[r2SCAN] Ba3In2MoO9 (P-3m1): electrons per atom (filled shells, Ba 5p) = 5.9, band centre from the valence band top (filled shells, Ba 5p) = -10.93 eV, electrons per atom (filled shells, In 5s) = 0.5, band centre from the valence band top (filled shells, In 5s) = -5.47 eV, electrons per atom (filled shells, In 5p) = 0.7, band centre from the valence band top (filled shells, In 5p) = -3.52 eV
[r2SCAN] SrTi4(AsO4)6 (R-3): electrons per atom (filled shells, Ti 3d) = 1.9, band centre from the valence band top (filled shells, Ti 3d) = -3.18 eV, electrons per atom (filled shells, As 4s) = 0.5, band centre from the valence band top (filled shells, As 4s) = -8.22 eV, electrons per atom (filled shells, As 4p) = 1.1, band centre from the valence band top (filled shells, As 4p) = -4.52 eV
[r²SCAN+U+rVV10] Mn3SnBr8 (R-3m): electrons per atom (filled shells, Mn 3d) = 5.2, band centre from the valence band top (filled shells, Mn 3d) = -4.14 eV, electrons per atom (filled shells, Sn 5s) = 2.0, band centre from the valence band top (filled shells, Sn 5s) = -5.02 eV, electrons per atom (filled shells, Sn 5p) = 1.5, electrons per atom (filled shells, Br 4p) = 5.5
[r²SCAN+U+rVV10] manganese molybdate (MnMoO4) (I-4): electrons per atom (filled shells, Mn 3d) = 5.1, band centre from the valence band top (filled shells, Mn 3d) = -1.71 eV, electrons per atom (filled shells, Mo 4d) = 3.4, band centre from the valence band top (filled shells, Mo 4d) = -4.66 eV, electrons per atom (filled shells, O 2p) = 4.9, band centre from the valence band top (filled shells, O 2p) = -3.07 eV
[r²SCAN+rVV10] Gd4CoI5 (P-1): electrons per atom (filled shells, Gd 5d) = 2.2, band centre from the Fermi level (filled shells, Gd 5d) = -2.66 eV, electrons per atom (filled shells, Gd 4f) = 7.1, band centre from the Fermi level (filled shells, Gd 4f) = -5.90 eV, electrons per atom (filled shells, Co 3d) = 7.8, band centre from the Fermi level (filled shells, Co 3d) = -2.09 eV
[r2SCAN] LaRh2SnAs (P4/nmm): electrons per atom (filled shells, As 4p) = 3.4, band centre from the Fermi level (filled shells, As 4p) = -3.96 eV
[r2SCAN] Mg6Zn2Al (Immm): electrons per atom (filled shells, Zn 3d) = 10, band centre from the Fermi level (filled shells, Zn 3d) = -7.77 eV, electrons per atom (filled shells, Al 3p) = 3.6, band centre from the Fermi level (filled shells, Al 3p) = -2.67 eV
[r2SCAN] Ti9InGa2 (P4/mmm): electrons per atom (filled shells, Ga 4s) = 1.2, band centre from the Fermi level (filled shells, Ga 4s) = -7.04 eV, electrons per atom (filled shells, Ga 4p) = 2.7, band centre from the Fermi level (filled shells, Ga 4p) = -2.61 eV
[r²SCAN+U] Eu2ScMoO6 (P2_1/c): electrons per atom (filled shells, Mo 4d) = 3.7, band centre from the Fermi level (filled shells, Mo 4d) = -4.54 eV, electrons per atom (filled shells, O 2p) = 4.9, band centre from the Fermi level (filled shells, O 2p) = -4.25 eV
[r2SCAN] Li3Ca2YbPb3 (P-6m2): electrons per atom (filled shells, Pb 6p) = 3.7, band centre from the Fermi level (filled shells, Pb 6p) = -1.28 eV
[r2SCAN] CaAuInAl (Cmc2_1): electrons per atom (filled shells, Al 3p) = 2.5, band centre from the Fermi level (filled shells, Al 3p) = -2.96 eV
[r2SCAN] MgZr3N (Pm-3m): electrons per atom (filled shells, Zr 4d) = 3.1, band centre from the Fermi level (filled shells, Zr 4d) = -1.92 eV, electrons per atom (filled shells, N 2p) = 4.1, band centre from the Fermi level (filled shells, N 2p) = -5.01 eV